Simulation summary

[HSE06-D3(BJ)//r2SCAN+rVV10 with a CCSD(T) cluster correction] amorphous SiO2 functionalized with Si-CH3 at 4.1 groups per nm², etch step (*O)2Si(CH3)2 + HF(g) + NH3(g) → (*O)2SiF(CH3) + CH4(g) + NH3(g) (HF replacing CH3, with NH3 as the proton's relay), at the Si that starts bonded to O at 1.64, O at 1.65, C at 1.84 and C at 1.85 Å, whose 1.84 Å bond breaks, 1.45 nm² cell (remark: not checked against measurements; one patch of a glass that a learned potential made; one site of one small amorphous model): combined adsorption energy E_ads of both molecules in the pre-reaction complex (negative if favourable) = -1.09 eV
[rev-vdW-DF2//r2SCAN+rVV10] β-Si3N4(0001) surface with 6.0 NH2/nm² and 6.0 NH/nm², reaction N-SiH2Cl* + NH3 + NH3 → N-SiH2(NH2)* + NH3·HCl (co-reactant's ligand exchange; following N-H* + SiH2Cl2 → N-SiH2Cl* + HCl; the grafted Si is bonded to one NH of the surface), 1.50 nm² cell (remark: not checked against measurements): ΔE_coads, both molecules before reaction, negative means bound = -0.58 eV, E(adsorbed products) − E(separated reactants), before desorption = -0.51 eV
[rev-vdW-DF2//r2SCAN+rVV10] Ge(111) capped by a monolayer of F, one on each topmost Ge, etch step (*Ge)3GeF + H2O(g) + H2O(g) → (*Ge)3Ge(OH) + HF(g) + H2O(g) (H2O replacing F, with a second H2O as the proton's relay), 1.25 nm² cell (remark: not checked against measurements): combined adsorption energy of the two reactant molecules before reaction (negative = exothermic) = -1.15 eV, overall reaction energy, separated reactants to separated products = 0.12 eV, energy of the adsorbed products relative to the separated reactants, before desorption = -1.03 eV, energy to desorb both gaseous products = 1.15 eV
[rev-vdW-DF2//r2SCAN+rVV10] Si0.5Ge0.5(100) fully covered by OH–Si–Ge–H dimers, with the adsorbates on alternating sides of the row, etch step (*Ge)2(*GeH)Si(OH) + H2O(g) + H2O(g) → (*Ge)2Si(OH)2 + *GeH2 + H2O(g) (H2O breaking the Si-Ge dimer bond, with a second H2O as the proton's relay), at the Si that starts bonded to O at 1.66, Ge at 2.39, Ge at 2.39 and Ge at 2.46 Å, whose 2.46 Å bond breaks, 1.22 nm² cell (remark: not checked against measurements; one random arrangement of the alloy): combined adsorption energy E_ads of both molecules in the pre-reaction complex (negative if favourable) = -1.28 eV, overall reaction energy (isolated reactants to isolated products) = -0.85 eV, reaction energy from separated reactants to separated products at the most favorable site found = -0.91 eV, reaction energy ΔEr (free reactants to adsorbed products, desorption excluded) = -1.13 eV, E_des of the gaseous product = 0.28 eV
[RPBE//r2SCAN+rVV10] GaAs(110), with one OH on each top Ga and one H on each top As, etch step *Ga + *AsH + HF(g) + NH3(g) → *Ga-F + *AsH-H + NH3(g) (HF splitting its H-F bond over Ga and AsH, with NH3 as the proton's relay), 1.35 nm² cell (remark: not checked against measurements; the surface is metastable, as it has a lower form): combined adsorption energy of the two reactant molecules before reaction (negative = exothermic) = -0.81 eV
[rev-vdW-DF2//r2SCAN+rVV10] slab of Si(111) in which every first-layer atom is bonded to one OH, etch step (*Si)3Si(OH) + HF(g) + H2O(g) → (*Si)3SiF + H2O(g) + H2O(g) (HF replacing OH, with H2O as the proton's relay), 1.15 nm² cell (remark: not checked against measurements): combined adsorption energy E_ads of both molecules in the pre-reaction complex (negative if favourable) = -1.71 eV, overall reaction energy (isolated reactants to isolated products) = -0.28 eV, reaction energy ΔEr (free reactants to adsorbed products, desorption excluded) = -1.44 eV, ΔE_des for removal of both gas-phase products = 1.15 eV
[RPBE//r2SCAN+rVV10] GaN(0001), with three Cl for every four top Ga atoms, etch step *GaCl2 + *N + HF(g) + H2O(g) → *GaCl2-F + *N-H + H2O(g), where F is shared with Ga (HF splitting its H-F bond over GaCl2 and N, with H2O as the proton's relay), 1.05 nm² cell (remark: not checked against measurements; other bonds change too; the polar slab has an unscreened field): combined adsorption energy of the two reactant molecules before reaction (negative = exothermic) = -0.09 eV
[RPBE//r2SCAN+rVV10] amorphous Si2N2O with surface concentrations [NH2] = 1.7 nm⁻², [OH] = 3.4 nm⁻² and [NH] = 3.4 nm⁻², etch step (*O)2Si(OH)2 + H2O(g) + H2O(g) → (*O)Si(OH)3 + *OH + H2O(g) (H2O breaking the Si-O back bond, with a second H2O as the proton's relay; once the site has reacted with 1 H2O), at the Si that starts bonded to O at 1.61, O at 1.62, O at 1.64 and O at 1.65 Å, whose 1.65 Å bond breaks, 1.18 nm² cell (remark: not checked against measurements; one patch of a glass that a learned potential made; one site of one small amorphous model; the reference surface relaxed to a lower form; the surface is metastable, as it has a lower form): combined adsorption energy E_ads of both molecules in the pre-reaction complex (negative if favourable) = -1.02 eV, reaction energy from separated reactants to separated products at the most favorable site found = -1.08 eV